Calculated properties

| crystal | method | remark | result |
|---|---|---|---|
| Rh(111) on MoSi2(001) (molybdenum disilicide structure) | r2SCAN+rVV10 | - | interfacial separation 1.85 Å |
| silicon(110) (Fd3̄m) with a silver aluminum sulfide (110) (I4̄2d) overlayer, coincidence cell 2 | HSE06 | this method missed its lab check | valence band offset ΔEv (positive if lower in Si) -1.62 eV; conduction band offset ΔEc (positive if lower in Si) 0.44 eV |